## Fe3Ga2 in R-3m
PBEsol results
total magnetic moment per atom: 1.23 μB per atom

## Ir2Co in C2/m, (100) facet, d_slab = 4.7 Å
PBEsol results
total magnetic moment per atom: 0.43 μB per atom